DFT results

compound	space group	method	remark	result
Zr$_2$WAl$_2$	No. 127	HSE12s	without LO-TO splitting	top zone-centre optical mode 454 cm-1
In$_3$GaAs$_2$Sb$_2$	No. 156	PBEsol	-	calculated band gap E$_g$ 0.0 eV
Pt$_4$NiCuGa$_2$	No. 123	HSEsol	-	calculated band gap E$_g$ 0.0 eV
Li$_2$CaAg$_2$As$_2$	No. 166	r2SCAN	-	density of states within about 0.2 eV of the Fermi energy 0.071 states/eV per atom